When a neutral Co vacancy (next to 6 Ga and 3 Hf) in Hf3Co2Ga4 (space group P3) (27-atom cell, from the pure elements) is calculated with r2SCAN+rVV10 (remark: doubtful: it includes the strain energy of another functional's geometry), the ΔE_f is 1.44 eV.

When neutral V_Al in Al4 Cu1 Ni3 (space group Im3̄m, no. 229) (32-atom supercell, referenced to the pure elements) is calculated with DFT-HSE06 (remark: doubtful: it includes the strain energy of another functional's geometry), the ΔE_f is 2.38 eV.

When neutral Inᵢ in Ag1 Au9 In2 (space group P4/mmm, no. 123) (24-atom supercell, referenced to the pure elements) is calculated with r2SCAN+SOC (remark: doubtful: it includes the strain energy of another functional's geometry), the ΔE_f is 3.18 eV.

When neutral Rh_Y in Rh2 Sn1 Y1 (space group P6₃/mmc, no. 194) (32-atom supercell, referenced to the pure elements) is calculated with r2SCAN+SOC (remark: doubtful: it includes the strain energy of another functional's geometry), the ΔE_f is 2.93 eV.

We ran N12 on neutral V_O (2-fold site) in O8 P2 Sn1 Sr1 (space group P3̄, no. 147) (36-atom supercell, referenced to the pure elements) and found that its ΔE_f is 3.65 eV.

When a neutral P vacancy in MgBe2P2 (space group P-3m1) (45-atom cell, from the pure elements) is calculated with DFT-PBEsol, the ΔE_f is 3.62 eV.

When a neutral Hf vacancy in MgHf2Ga9 (space group P4/mmm) (24-atom cell, from the pure elements) is calculated with PET-OMAD-S (machine-learned potential), the ΔE_f is 1.52 eV.

When neutral V_Rh in Ge2 Pd1 Rh1 Sr1 (space group P4/nmm, no. 129) (30-atom supercell, referenced to the pure elements) is calculated with DFT-r2SCAN, the ΔE_f is 2.18 eV.

We ran DFT-HSE06 on neutral V_Co (6-fold site) in Co5 Se8 (space group I4̄m2, no. 119) (26-atom host supercell, Se-rich regime) (remark: doubtful: it includes the strain energy of another functional's geometry) and found that its ΔE_f is 1.28 eV.

We ran OFR2 on neutral V_Ru (4-fold site) in B2 Nb3 Ru5 (space group P4/mbm, no. 127) (40-atom supercell, referenced to the pure elements) (remark: doubtful: it includes the strain energy of another functional's geometry) and found that its ΔE_f is 2.71 eV.

We ran SOGGA on neutral V_Se (site 2 of 2) in Cd7 S4 Se2 Te1 (space group R3m, no. 160) (42-atom supercell, referenced to the pure elements) (remark: doubtful: it includes the strain energy of another functional's geometry) and found that its ΔE_f is 2.97 eV.

When neutral V_Al (site 1 of 4) in ordered AlP₀.₂₅Sb₀.₇₅ (space group R3m, no. 160) (32-atom supercell, referenced to the pure elements) is calculated with DFT-r2SCAN (remark: doubtful), the ΔE_f is 2.73 eV.

When neutral V_Zr in Mo1 Se1 Te3 Zr1 (space group P3m1, no. 156) (24-atom supercell, referenced to the pure elements) is calculated with SevenNet-0 (machine-learned potential) (remark: doubtful: it includes the strain energy of another functional's geometry), the ΔE_f is 3.45 eV.

When neutral V_Al (next to 6 Al, 4 Ni and 4 Pt) in Al6 Cu1 Ni2 Pt3 (space group Cmmm, no. 65) (24-atom supercell, referenced to the pure elements) is calculated with DFT-HSE06 (remark: doubtful: it includes the strain energy of another functional's geometry), the ΔE_f is 2.08 eV.

We ran SevenNet-l3i5 (machine-learned potential) on neutral Sn_Ge in Ge2 O8 Si1 Sn1 (space group Cmmm, no. 65) (24-atom supercell, referenced to the pure elements) and found that its ΔE_f is 0.43 eV.

We ran DFT-PBEsol on neutral Au_Pd (next to 2 Au and 6 Sn) in Ag1 Au1 Pd2 Sn4 (space group P2/m, no. 10) (32-atom supercell, referenced to the pure elements) and found that its ΔE_f is 0.76 eV.

When neutral Se_S in ordered CdS₀.₅Se₀.₅ (space group I4̄2d, no. 122) (40-atom supercell, referenced to the pure elements) is calculated with DFT-PBEsol, the ΔE_f is 0.17 eV.

When neutral Pd_Au in Au2 Ga1 Pd1 Sc4 (space group R3̄m, no. 166) (32-atom supercell, referenced to the pure elements) is calculated with MS0 (remark: doubtful: it includes the strain energy of another functional's geometry), the ΔE_f is -0.03 eV.

When neutral V_Pt (site 4 of 4) in Mn2 Pt9 Sn1 (space group P4/mmm, no. 123) (24-atom supercell, referenced to the pure elements) is calculated with DFT (LDA) (remark: doubtful: it includes the strain energy of another functional's geometry), the ΔE_f is 1.48 eV.

We ran r2SCAN+D3(BJ) on neutral Fᵢ in magnesium telluride (MgTe) (space group R3̄m, no. 166) (28-atom host supercell, Mg-rich regime) and found that its ΔE_f is -3.04 eV.

We ran MACE-MPA-0 (machine-learned potential) on neutral Oᵢ in Cd1 Hg2 Mg1 Se4 (space group P3m1, no. 156) (32-atom supercell, referenced to the pure elements) (remark: doubtful) and found that its ΔE_f is -1.00 eV.

We ran DFT-PBEsol on neutral In_Sb in In1 Pd6 Sb1 (space group P4/mmm, no. 123) (32-atom supercell, referenced to the pure elements) and found that its ΔE_f is 0.13 eV.

We ran DFT (LDA) on neutral As_Ga (site 1 of 4) in Al4 As1 Ga4 Sb7 (space group P1, no. 1) (32-atom supercell, referenced to the pure elements) (remark: doubtful: it includes the strain energy of another functional's geometry) and found that its ΔE_f is 1.30 eV.

We ran DFT-PBEsol on a neutral As-on-Te antisite (site 1 of 2) in TlAsTe2 (space group R3m) (28-atom cell, from the pure elements) and found that its ΔE_f is 0.70 eV.